{"compound": "SrAu₂ZnSn", "space_group": "I4̄m2, No. 119", "system": "(100) surface, 4.4 Å film", "method": "GGA-PBEsol", "E_vac − EF [eV]": 3.67}
{"compound": "YFe₄Sn₆", "system": "thin (001)-oriented layer, about 9 Å thick (on the ordered crystal's own axes), with Ge for the outermost Sn", "method": "PBEsol+DMFT", "maximum dynamically screened moment of a d shell in the paramagnetic state [μ_B]": 1.215, "largest instantaneous d-electron local moment [μ_B]": 2.055, "mass enhancement factor": 2.951}
{"compound": "Hf₂ZrZnP", "space_group": "Cmc2₁, No. 36", "method": "HSE", "remark": "doubtful: it includes the strain energy of another functional's geometry", "ΔEf [eV per atom]": -0.64}
{"compound": "Ba₂TiSe₄", "space_group": "I4/mmm, No. 139", "system": "(100) surface, 12.3 Å film", "method": "GGA-PBEsol", "remark": "doubtful: the cell's symmetry or starting geometry may have kept it from a lower structure", "electron affinity χ [eV]": 4.30}
{"compound": "Mg₂CrFeAl₂O₈", "space_group": "Imm2, No. 44", "method": "optB88-vdW", "remark": "not the ground state; doubtful: it includes the strain energy of another functional's geometry", "ΔEf [eV per atom]": -2.66}
{"compound": "CsHg2TlTe4", "space_group": "I222", "method": "r²SCAN", "median photon energy hν for optical transitions [eV]": 3.573}
{"compound": "Ba₂Ga₃Si", "space_group": "P6̄m2, No. 187", "system": "neutral vacant Ga site (site 1 of 3), 24-atom cell", "method": "HSE", "D(E) averaged from about 0.4 eV below to about 0.4 eV above EF [states/eV per atom]": 0.442}
{"compound": "Y₂HfRh₂", "space_group": "P4/mbm, No. 127", "system": "(100) surface, 13.9 Å film", "method": "v2-sregTM", "E_vac − EF [eV]": 3.35}
{"compound": "MnFe₅Ni₆", "space_group": "C2/m, No. 12", "system": "(100) surface, 6.1 Å film", "method": "GGA-PBEsol", "D(E) averaged from about 0.2 eV below to about 0.2 eV above EF [states/eV per atom]": 1.166, "near-EF spin polarization [%]": -33.56, "largest local spin magnetic moment μ_spin [μ_B]": 2.789}
{"compound": "TaOI₂", "system": "2D sheet", "method": "HSE", "calculated widest DOS gap near the Fermi level EF [eV]": 1.815, "calculated E_LUMO − E_HOMO [eV]": 1.815}
{"compound": "Mn₂HfWO₈", "space_group": "Cmmm, No. 65", "system": "(010) surface, 10.5 Å film", "method": "r2SCAN+rVV10", "remark": "not the ground state", "net magnetization [μB/atom]": 0.67}
{"compound": "IrAl₃", "space_group": "P6₃/mmc, No. 194", "system": "Sb replacing Ir, 25% Sb", "method": "LDA", "D(E) averaged from about 0.4 eV below to about 0.4 eV above EF [states/eV per atom]": 0.270}
{"compound": "HgGa₄As₄S", "space_group": "R3m, No. 160", "method": "GGA-PBEsol", "compression modulus [GPa]": 67}
{"compound": "Co₅CuGa₄", "space_group": "P4/mmm, No. 123", "system": "(110) surface, 8.0 Å film", "method": "MACE-MPA-0 (machine-learned potential)", "surface energy γ [J/m^2]": 1.53}
{"compound": "TaMn₄Ga", "space_group": "F4̄3m, No. 216", "system": "neutral vacant Ga site, 24-atom cell", "method": "MS-PBEl", "D(E) averaged from about 0.4 eV below to about 0.4 eV above EF [states/eV per atom]": 0.933, "near-EF spin polarization [%]": 38.11, "net spin magnetic moment per cell [μ_B]": 12.84, "largest local spin magnetic moment μ_spin [μ_B]": 1.424}
{"compound": "MoNiAs", "space_group": "P6̄2m, No. 189", "method": "r2SCAN+SOC", "D(E) averaged from about 0.4 eV below to about 0.4 eV above EF [states/eV per atom]": 0.676}
{"compound": "Ag₂Cu₂TiS₄", "space_group": "I4̄2m, No. 121", "system": "Se replacing S, 1 in 16", "method": "r²SCAN", "unit cell dimension a [Å]": 5.538, "lattice parameter c [Å]": 11.74, "mean dopant–neighbour distance over the 5 closest atoms [Å]": 2.540, "atomic volume change ΔΩ/Ω0 [%]": 0.759}
{"compound": "Y2SnC", "space_group": "P63/mmc", "method": "GGA-PBEsol", "lowest q = 0 optical phonon frequency ν_opt (minus sign if imaginary) [1/cm]": 52.02}
{"compound": "φ-AgIn₂", "space_group": "I4/mcm, No. 140", "system": "(100) surface, 10.2 Å film", "method": "HSE", "E_vac − EF [eV]": 3.85}
{"compound": "Sr2ZnAsBi", "space_group": "P21/m", "system": "neutral Ar interstitial, 30-atom cell, from the pure elements", "method": "LDA", "remark": "doubtful: it includes the strain energy of another functional's geometry", "formation energy E_f [eV]": 1.18}
{"compound": "Hf₂BN", "space_group": "Cmcm, No. 63", "system": "neutral vacant Hf site (5-fold site), 32-atom cell, from the pure elements", "method": "PET-MAD-S 1.6 (machine-learned potential)", "formation energy E_f [eV]": 2.47}
{"compound": "EuAgSeF", "system": "(101) film, about 11 Å thick, with Te for the outermost Se", "method": "GGA-PBEsol", "near-EF spin polarization [%]": 98.15, "largest local spin magnetic moment μ_spin [μ_B]": 6.725}
{"compound": "TaNi2Ga", "space_group": "Fm-3m", "system": "(110) surface, 8.4 Å film", "method": "GGA-PBEsol", "D(E) averaged from about 0.2 eV below to about 0.2 eV above EF [states/eV per atom]": 0.745}
{"compound": "Zr₂NbCN₂", "space_group": "P3̄m1, No. 164", "method": "PET-OMat-S (machine-learned potential)", "lowest q = 0 optical phonon frequency ν_opt (minus sign if imaginary) [1/cm]": 128.5}